the reaction AlCpI2* → AlI2* + (Cp)* on Al-terminated θ-CuAl2(001) was studied in optB88-vdW//rev-vdW-DF2 (remark: the same calculation in rev-vdW-DF2 missed its lab check; an adsorbate has partly split), where its activation barrier from the adsorbed reactant equals 0.44 eV.